Calculated properties

GGA-PBEsol predicts that Hf3ZrN2 in C2/m has a magnetic moment per atom of 0.00 Bohr magnetons per atom.

HSE06 hybrid DFT predicts that Th(NO3)2(OH)2·2H2O in C2/c has a magnetic moment per atom of 0.00 Bohr magnetons per atom.